| Crystal | System | Theory | Remark | Result |
|---|---|---|---|---|
| Al(N(CH₃)₂)3(g) + PH₃(g) → Al(N(CH₃)₂)2(PH₂)(g) + HN(CH₃)₂(g) | - | ωB97X-D3(BJ) | - | reaction entropy change ΔS at 298 K and a pressure of 1 bar 43.2 J/(mol K); ZPE contribution to the enthalpy of reaction 9.6 kJ/mol |
| InCl₃ + CH₃CH₂OH → In(CH₃CH₂O)Cl₂ + HCl (gas-phase protonolysis) | - | ωB97X-D3(BJ) | - | reaction entropy change ΔS at 298 K and a pressure of 1 bar -8.5 J/(mol K); ZPE contribution to the enthalpy of reaction -11.2 kJ/mol |
| gas-phase protolysis Co(Me-amd)2 + HCOOH → Co(Me-amd)(HCOO) + HMe-amd | HMe-amd: N,N'-dimethylacetamidine, Me-amd: N,N'-dimethylacetamidinate | ωB97X-D3(BJ) | - | reaction entropy change ΔS at 298 K and a pressure of 1 bar 18.2 J/(mol K); ZPE contribution to the enthalpy of reaction 3.3 kJ/mol |
| formation of Al(GeH₂F)F₂ from AlF₃ and GeH₂ via gas-phase insertion | - | ωB97X-D3(BJ) | a species has a lower isomer | reaction entropy change ΔS at 298 K and a pressure of 1 bar -121.7 J/(mol K); ZPE contribution to the enthalpy of reaction 13.3 kJ/mol |
| gas-phase silyl group transfer between Nb(CH₃O)₅ and Si₂H₆ producing Nb(CH₃O)₄(SiH₃) and SiH₃OCH₃ | - | ωB97X-D3(BJ) | - | reaction entropy change ΔS at 298 K and a pressure of 1 bar 16.2 J/(mol K) |
| Ir(acac)(CO) + H₂S → IrH(acac)(SH)(CO) (gas-phase oxidative addition) | acac: acetylacetonate | ωB97X-D3(BJ) | - | reaction entropy change ΔS at 298 K and a pressure of 1 bar -153.8 J/(mol K); ZPE contribution to the enthalpy of reaction 8.5 kJ/mol |
| gas-phase reaction LaCp2(OH) → LaCp2 + OH | - | PBE0-D3(BJ) | not checked against measurements | molar reaction entropy Δ_rS_m at 298 K and 1 bar 143 J/(mol K) |
| the gas-phase oxidative addition Mo(EtCp)2 + H2O → MoH(EtCp)2(OH) | - | ωB97X-D3(BJ) | - | reaction entropy change ΔS at 298 K and a pressure of 1 bar -189.8 J/(mol K); ZPE contribution to the enthalpy of reaction 12.1 kJ/mol |
| gas-phase protolysis Cu(iPr-amd) + (CH3)3CNH2 → Cu((CH3)3CNH) + HiPr-amd | HiPr-amd: N,N'-diisopropylacetamidine, iPr-amd: N,N'-diisopropylacetamidinate | ωB97X-D3(BJ) | - | reaction entropy change ΔS at 298 K and a pressure of 1 bar 18.2 J/(mol K); ZPE contribution to the enthalpy of reaction 0.2 kJ/mol |
| the gas-phase reaction MoO2(acac)2 + Si(NH2)3 → MoO(acac)2 + Si(O)(NH2)3 | second reactant: a molecular model of a K centre, which is a threefold Si with an unpaired electron; surface modeled: silicon nitride; acac: acetylacetonate | ωB97X-D3(BJ) | the pair has a much lower bound form, so the molecule may stay on the site instead | reaction entropy change ΔS at 298 K and a pressure of 1 bar 3.5 J/(mol K); ZPE contribution to the enthalpy of reaction 1.0 kJ/mol |
| Co(tmeda)Cl₂ + SiH₂Cl₂ → CoH(tmeda)Cl + SiHCl₃ ligand-transfer reaction in the gas phase | tmeda: tetramethylethylenediamine | ωB97X-D3(BJ) | - | reaction entropy change ΔS at 298 K and a pressure of 1 bar 6.1 J/(mol K); ZPE contribution to the enthalpy of reaction -5.9 kJ/mol |
| Ti(CH₃)Cl₃ + H₂O₂ → Ti(CH₃)(OOH)Cl₂ + HCl (gas-phase protonolysis) | - | ωB97X-D3(BJ) | - | reaction entropy change ΔS at 298 K and a pressure of 1 bar -11.7 J/(mol K); ZPE contribution to the enthalpy of reaction -8.6 kJ/mol |